Li4Ag4Al (I4/mmm) was studied in DFT (r2SCAN), where its formation energy equals -0.2 eV atom⁻¹.
Within r2SCAN+rVV10 shifted to the HSE06 gap, C₁₆H₁₂B₂Mn₂O₆ (P2₁/c, monoclinic) is found to have an energy at which direct absorption first reaches 1 per micrometre of 4.36 eV, a calculated E_onset − Eg of 0.00 eV, an energy at which direct absorption first reaches 10 per micrometre of 4.36 eV, a coefficient of direct absorption for 589 nm light of 0.00 per μm and a photovoltaic efficiency limit of a 0.5 μm film from direct optical transitions of 0.0 %.
InLi₂I₃ (C2/m, monoclinic) was studied in r2SCAN+rVV10, where its average QTAIM atomic volume of Li equals 4.1 Å3, its average QTAIM atomic volume of In equals 33.3 Å3 and its average QTAIM atomic volume of I equals 55.2 Å3.
Within DFT (r2SCAN), Sn₄RuSc (I4/mcm, tetragonal) is found to have an average QTAIM atomic volume of Sc of 12.4 Å3, an average QTAIM atomic volume of Ru of 20.1 Å3 and an average QTAIM atomic volume of Sn of 25.2 Å3.
Within r2SCAN shifted to the HSE06 gap + SOC, BeTl₂Br₄ (P2₁/m, monoclinic) is found to have a nb(589 nm) of 2.16, a principal refractive index at 589 nm (3° from a) of 2.18 and a n (λ = 589 nm, E nearly ⊥ ab) of 2.21.
Ga₄Au₂Na (Pnma, orthorhombic) was studied in DFT (r2SCAN), where its Au 5d contribution to N(EF) in states per eV per Au atom equals 0.072, its Ga 4s contribution to N(EF) in states per eV per Ga atom equals 0.063 and its Ga 4p contribution to N(EF) in states per eV per Ga atom equals 0.27.
Within DFT (r2SCAN), Pt₆ThY (P4/mmm, tetragonal) is found to have a CIE 1976 lightness of 83, an a* coordinate in CIELAB color space of -5, a CIE 1976 b* coordinate of 0.00 and a chroma C* of 5.
Within hybrid DFT (HSE06), FeTlSe₂ (C2/m, monoclinic) is found to have a calculated smallest direct band-gap energy Eg,dir of 1.92 eV and a calculated band-gap energy (incl. SOC) of 1.65 eV. Experiment gives it a band gap of 0.68 eV (electrical conductivity vs temperature).